Computed values

HCoSe2 in #63, at 5 GPa; PET-OMat-S (machine-learned potential); volume 15.8 Å³/atom
MoCo2Ni in #25; PET-OMat-S (machine-learned potential); volume 11.9 Å³/atom